{"formula": "amorphous InGaO_x (In/Ga = 1/2)", "case": "In atom (neighbours O at 2.09, 2.10, 2.16, 2.16 and 2.19 Å; nearest metal Ga at 3.33 Å; 4.75 Å from the defect) at an O vacancy (charge +1; the missing O was bonded to 1 In and 2 Ga; nearest metals Ga at 1.8 Å, Ga at 1.9 Å, In at 2.0 Å, Ga at 3.0 Å and Ga at 3.3 Å)", "xc": "r2SCAN", "remark": "not checked against measurements; a learned potential made the glass; this method's Ga and In couplings were 30 to 70% too small in two measured radicals; the isotropic part lacks core polarization; this form is never the stable one in HSE06", "¹¹⁵In hyperfine tensor average (Axx + Ayy + Azz)/3 [MHz]": 80.0, "smallest-magnitude eigenvalue of the In-115 hyperfine matrix [MHz]": 78.6, "principal value of A(¹¹⁵In) with the second-largest magnitude [MHz]": 79.0, "¹¹⁵In A-tensor principal value (largest by absolute value) [MHz]": 82.5}